## hexagonal Ti₅Si₃ (pentatitanium trisilicide) (space group No. 193), vacancy-mediated iron diffusion, substitutional on the Ti site, paired with V_Ti
PBEsol on r²SCAN geometries results
magnetic moment of Fe (at the transition state): 0.9 μB

## TaF₄ on Si-precovered (15.7 nm⁻²), Si-terminated TaSi₂(101̄2), cell cross-section 1.53 nm^2
rev-vdW-DF2 results
remark: this method missed its lab check on clean surfaces; the surface itself rearranges; the layer rearranges into a lower form than its reference; the layer is metastable
adsorption energy (negative if bound): -1.87 eV

## cubic MgO (magnesium oxide) (space group No. 225), nitrogen-lithium pair (N_O–Li_Mg), charge 0, spin 1, about C2v symmetry, nucleus: N with 5 Mg at 2.19 to 2.25 Å and 1 Li at 2.28 Å, part of the defect and with the most spin
DD-PBE0 on HSE06 geometries results
isotropic ¹⁴N hyperfine coupling a: 12.0 MHz
axial ¹⁴N hyperfine coupling b (A∥ = a + 2b): -19.8 MHz
quadrupole coupling eQVzz/h of ¹⁴N: -7.63 MHz
net spin on the atom (in its Voronoi cell): 1.624 electrons

## cation-codoped polar orthorhombic Hf₀.₅Zr₀.₅O₂ containing Ga (6.25% of cation sites) and P (6.25% of cation sites), σ = 0, Hf₁₄Zr₁₄Ga₂P₂O₆₄ SQS (one configuration), monodomain, direction 1 = longest axis, direction 3 = +P defined from the fluorite structure
DFT (LDA) results
remark: not checked against measurements
elastic constant C44: 76 GPa
elastic constant C55: 74 GPa
elastic constant C66: 90 GPa

## a free-standing (011) film of 8 cation layers cut from polar orthorhombic (Pca21) ZrO2, polar axis c, 1×2 cell, with 1 × (F⁻ added on the positive face and O replaced by F on the negative face) per 76 Å² cell
one-shot HSE06 on r²SCAN+rVV10 orbitals and geometries results
remark: not checked against measurements; it may have no barrier to the lower form; only metastable; the k-mesh can miss a band edge
electron affinity (from the bulk band edge, polarization's positive face): 2.41 eV

## amorphous In-Ga oxide (In:Ga = 2:1), O atom (neighbours Ga at 1.88 Å (which has 4 O), In at 2.13 Å (5 O), In at 2.23 Å (5 O), In at 2.53 Å (6 O); 1.82 Å from the defect) at an O vacancy (charge +2; the missing O was bonded to 1 In and 2 Ga; nearest metals Ga at 2.1 Å, Ga at 2.2 Å, In at 2.3 Å, Ga at 3.2 Å and In at 3.5 Å)
r²SCAN ΔSCF results
remark: not checked against measurements; a learned potential made the glass; without the cell's charged background, about 0.2 eV higher per unit of positive charge
core-level O 1s binding-energy shift (relative to its element's mean in the defect-free film): 0.41 eV

## 5 MoO₂Cl₂(g) + 11 Si₂Cl₆(g) + 10 H₂(g) → Mo₅Si₃(s) + 19 SiCl₄(g) + 10 H₂O(g)
r²SCAN+rVV10//rev-vdW-DF2 results
remark: this method missed its lab check, putting depositions too far uphill
electronic reaction energy: -11.28 eV
reaction free energy with each gas at 1 bar (200 °C): -11.14 eV
reaction free energy with each gas at 1 bar (300 °C): -11.40 eV
reaction free energy with each gas at 1 bar (400 °C): -11.61 eV

## alpha-Al2O3 (space group R-3c), vanadium (V, which isn't a vacancy) on Al's site, in its lowest form at each charge
DFT-HSE06 results
remark: not checked against measurements
relaxation volume (charge +1, Fermi level at the valence band top): 3.0 Å³
relaxation volume (charge +1, Fermi level at the conduction band bottom): 11.2 Å³

## Si diffusion into the Ir(111) surface, 1.7 Si·nm⁻², most stable surface site → most stable 2.15–4.3 Å subsurface site
rev-vdW-DF2 + harmonic transition-state theory results
remark: not checked against measurements; the saddle leads to a state with a displaced host atom
log10 of the rate constant in s⁻¹ (200 °C): -39.0
log10 of the rate constant in s⁻¹ (300 °C): -30.1
log10 of the rate constant in s⁻¹ (400 °C): -23.8

## one NO molecule on free-standing graphene with a six-atom hole (one ring) whose 6 rim atoms each carry one H
r²SCAN+rVV10 results
remark: r2SCAN+rVV10 missed its lab check on the few such cases measured
energy relative to the free gas (at the transition state for passing through): 1.25 eV
adsorption energy (in its physisorption well, negative if bound): -0.182 eV

## Si(110) surface with each topmost Si atom bonded to one H atom, etch step Br2(g) → Br (on a further Si) + Br (on the site's own Si), with the surface's Si-Si parted, and Si-H formed (the first reaction of Br2 near the Si-H end group's bond of (*Si)(*SiH)2SiH), supercell cross-section 1.25 nm²
transition-state theory on rev-vdW-DF2//r²SCAN+rVV10 results
remark: r2SCAN+rVV10 missed its lab check on barriers; a lower path may exist; another bond may react more easily
log10 of the rate of crossing the barrier in s⁻¹ (from the gas at 1 Torr, per free site, 25 °C): -4.7
log10 of the rate of crossing the barrier in s⁻¹ (from the gas at 1 Torr, per free site, 250 °C): -1.4
log10 of the rate of crossing the barrier in s⁻¹ (from the gas at 1 Torr, per free site, 600 °C): 0.5
log10 of the rate constant of crossing the barrier in s⁻¹ (from the adsorbed state, 25 °C): 0.6
log10 of the rate constant of crossing the barrier in s⁻¹ (from the adsorbed state, 250 °C): 6.0
log10 of the rate constant of crossing the barrier in s⁻¹ (from the adsorbed state, 600 °C): 8.8

## uncharged aqueous species [Fe(CH₂N₅)(OH)(H₂O)₄], octahedral, quintet, ligand bound by 1 ring N; ligand, in any protonation state: 5-aminotetrazolate
ωB97M-V/SMD//B3LYP-D4 with no outer waters results
intrinsic atomic orbital charge on Fe: 1.38 e
intrinsic atomic orbital charge on the 5-aminotetrazolate ligand: -0.79 e
mean intrinsic atomic orbital charge per water ligand: 0.04 e
intrinsic atomic orbital charge on the hydroxide ligand: -0.77 e
intrinsic atomic orbital charge on the most positive H: 0.428 e
spin population on Fe: 3.77

## interstitial H near the interface of amorphous Al2O3 on bixbyite In2O3(001), 2.3 Å into the bixbyite In2O3 from interface 1, bonded to 1 O at charge +1, bonded to 2 In at charge -1
DFT-HSE06 results
remark: one site in one model; one charge is only metastable; its depth differs with its charge; this method missed its lab check; includes rebonding
mass-weighted displacement ΔQ between the charge states (+1/-1): 14.5 amu^½ Å

## cubic AuAl₂ (purple plague) (space group No. 225), tungsten on the gold site
DFT-r2SCAN results
Bader charge of W: -4.34 e
magnetic moment of W: 0 μB
relaxation volume: 6.4 Å³
shortest W-Al distance: 2.59 Å

## wurtzite Al₀.₆₇Sc₀.₃₃N(0001) film sandwiched between two Pt(111) electrodes under short-circuit boundary conditions, 8 cation planes thick, ordered alloy with zigzag chains of the rarer cation, fcc Pt strained to fit the film, abrupt single-domain model, polarized from bottom to top, with one N vacancy in the layer of cation plane 7 from the bottom, one per 55 Å², neutral cell
PBEsol on r²SCAN+rVV10 geometries results
remark: not checked against measurements
vacancy formation energy (relative to N2 at 0 K, uncorrected): 3.37 eV

## the aqueous cleavage of the Hf-N bond of HfF3-NHHf(OH)3 (a cluster model of the oxidised surface of a nitride of Hf) by HF with H3O⁺, 3 further explicit waters, etchant at 1 mol/L, its parts already together, a path on which the metal first binds the new group
ωB97M-V/SMD//B3LYP-D4 results
remark: this method missed its lab check; the metal has fewer neighbors than in many solids, so may react far more easily than its film; the metal may hold too few waters; ωB97M-V's barriers on metals are below measured ones; forms with a further bridge, which can be much lower, were left out
gas-phase electronic part of the Gibbs energy barrier at 25 °C: -13.2 kJ/mol
continuum solvation part of the Gibbs energy barrier at 25 °C: 73.4 kJ/mol
zero-point part of the Gibbs energy barrier at 25 °C: -8.7 kJ/mol
thermal enthalpy part of the Gibbs energy barrier at 25 °C: 2.3 kJ/mol
entropic (-TΔS) part of the Gibbs energy barrier at 25 °C: -5.1 kJ/mol

## α-cristobalite SiO₂(101) slab bearing 4.9 single silanols (≡Si-OH) per square nanometer of surface, band of the N-H stretch of NH bonded to C and Hf (one mode per cell) at the reacting site after the step O-HfCl3* + MeNH2 → O-HfCl2(NHMe)* + HCl (earlier: HfCl4 binds at O-H and loses Cl as HCl), supercell cross-section 1.6 nm²
DFT-PBEsol results
remark: such values missed their lab check in r2SCAN+rVV10; another conformer than in r2SCAN+rVV10; the product may have lower forms
harmonic wavenumber: 3366 cm-1

## uncovered (0001) face of cobalt, surface Co atom (bonded to 9 Co, and to Cl and Ti of the adsorbate; 0.1 Å above the adsorbate-free surface's top heavy atom; one of 2 alike) beside the adsorbed product of the step TiCl3* → TiCl2* + Cl* (earlier: TiCl4 dissociates at its bond to Cl), surface concentration Γ = 1.19 nm⁻²
r²SCAN+rVV10 results
remark: the product may have lower forms
shortest bond length Co-Co: 2.43 Å
longest bond length Co-Co: 2.50 Å
bond length Co-Cl (to the adsorbate): 2.54 Å
bond length Co-Ti (to the adsorbate): 2.80 Å

## amorphous In-Ga-Zn oxide (In:Ga:Zn = 1:1:4), metal atom (of those within 4 Å) whose 1s level changes most at interstitial H (charge +1)
HSE06 ΔSCF on r²SCAN geometries results
remark: not checked against measurements; a learned potential made the glass; without the cell's charged background, about 0.2 eV higher per unit of positive charge; most sites include a lasting rearrangement of the glass
core-level In 3d binding-energy shift (relative to its element's mean in the defect-free film, mean over 5 sites where that is In): 0.41 eV
core-level In 3d binding-energy shift (relative to its element's mean in the defect-free film, lowest of 5 sites where that is In): 0.11 eV
core-level In 3d binding-energy shift (relative to its element's mean in the defect-free film, highest of 5 sites where that is In): 0.76 eV

## β-Si₃N₄(0001) surface with 6.0 NH₂/nm² and 6.0 NH/nm², reaction N-SiF3* + NH3 → N-SiF2(NH2)* + HF (co-reactant's ligand exchange; following N-H* + SiF4 → N-SiF3* + HF; the grafted Si is bonded to one NH of the surface), slab area 1.50 nm² per cell
r²SCAN+rVV10 results
highest occupied level of the slab (before the step, relative to vacuum): -4.83 eV
lowest unoccupied level of the slab (before the step, relative to vacuum): -0.83 eV
highest occupied level of the slab (after the step, with any gaseous product gone, relative to vacuum): -4.78 eV
lowest unoccupied level of the slab (after the step, with any gaseous product gone, relative to vacuum): -0.83 eV

## W on Ga's site with added H near the interface of amorphous Al2O3 on β-Ga2O3(-201), 2.3 Å into the β-Ga2O3 from interface 1
DFT-HSE06 results
remark: one site in one model; the passivant doesn't stay bonded at the defect; its depth differs with its charge
net spin moment (charge state +4): 0.00 μB

## oxidative addition reaction Pt(CH₃)₂ + PH₃ → PtH(CH₃)₂(PH₂) in the gas phase
PBE0-D3(BJ)//ωB97X-D3(BJ) results
remark: the same calculation in ωB97M-V missed its lab check on activation energies; a lower saddle may exist; strong spin-orbit coupling is left out
activation enthalpy at 298 K (from separated reactants, triplet path): 94.7 kJ/mol

## Mo2C (space group Pbcn), Cd on Mo's site
RPBE on r²SCAN geometries results
remark: not checked against measurements
solution energy (against bulk Cd and bulk Mo): 2.90 eV

## migration of argon in the plane of the coincidence interface between Rh(111) and the Ti-terminated (111) face of TiN, 16:13 lattice match, 13.9° rotation, strains of -0.4% and -0.4% in TiN
DFT-r2SCAN results
remark: this method missed its lab check; an idealized interface
segregation energy from its most stable site in bulk Rh (negative if bound): -0.89 eV

## substitutional Si on an Hf site near the amorphous HfO₂/amorphous InGaZnO₄ interface, 2.6 Å from interface 1 on the amorphous HfO₂ side
TASK results
remark: one site in one model; a metastable level in HSE06; includes a wider rearrangement of the stack; involves a charge at which the stack's own anions bond to each other; the same calculation in HSE06 missed its lab check
transition level above valence band of amorphous InGaZnO4 (+2/+1): 0.84 eV

## the reaction SiI3CH2CHCH2* → CH2CHCH2* + SiI3* on Co/Si-terminated CoSi2(110)
r²SCAN+rVV10//rev-vdW-DF2 results
remark: the same calculation in rev-vdW-DF2 missed its lab check
activation barrier from the adsorbed reactant: 1.40 eV
energy of the transition state relative to the gas-phase reactant: -0.61 eV

## zb-GaN:Li,Zr with Li on 12.5% and Zr on 25% of cation sites, cell and ions relaxed to zero stress, single Ga₃₀Zr₁₂Li₆N₄₈ SQS cell
HSE06 on r²SCAN+rVV10 geometries results
remark: this method missed its lab check
theoretical band gap (counting any defect levels): 1.93 eV

## amorphous phase of InGaZnO₄, one N2 molecule, at one cell's bottleneck, in a ring of 4 Ga, 1 In, 1 Zn and 6 O atoms, centred 1.24 Å from the nearest atom of the undisturbed glass, closest contact N to O 2.04 Å, at the transition state
r²SCAN+rVV10 results
remark: a learned potential made the glass; bonds of the glass change; a lower path may be missing
Bader charge of the molecule: -0.18 e
bond length in the molecule: 1.120 Å
largest displacement of an atom of the glass: 1.30 Å
strain energy of the glass: 3.14 eV

## B4 zinc oxide, sodium-silver pair (Na_Zn–Ag_Zn), charge state -1, Cs symmetry
HSE06 at r²SCAN's lattice results
mean distance from Na to 4 O neighbours (for the defect's Na): 2.192 Å

## clean GaAs(110), surface Ga atom (bonded to 2 As, and to O of the adsorbate; 0.5 Å below the adsorbate-free surface's top heavy atom) beside reacted H2O2 (split into H2O (on Ga) and O (on As and Ga)), surface concentration Γ = 0.74 nm⁻²
PBEsol ΔSCF on r²SCAN+rVV10 geometries results
remark: its lab check passed, but had no case like this; its calibration, in a metal, may not carry over; other products may be lower
core-level Ga 2p3/2 binding energy (from the vacuum level of the adsorbate-free surface, calibrated to one measured line): 1122.10 eV

## diffusion of the pair of substitutional F and a vacancy on N sites along the Σ5 (310)[001] symmetric tilt grain boundary in rock-salt TiN
RPBE results
remark: not checked against measurements
segregation energy from the same defect in bulk TiN (negative if bound): -1.76 eV

## hydroxylated anatase TiO₂ (001) facet with 4.7 singly coordinated OH groups per nm², surface O atom (bonded to H and Ti, and to Mo of the adsorbate; 0.4 Å above the adsorbate-free surface's top heavy atom) beside the adsorbed product of the step O-H* + MoO2Cl2 → O-MoO2Cl* + HCl, surface concentration Γ = 0.78 nm⁻²
r²SCAN on r²SCAN+rVV10 geometries results
remark: the real surface's full reconstruction is left out; the product may have lower forms
Bader charge of O (ground state): -1.26 e
Bader charge of O (with the core hole, counting its charge): -0.84 e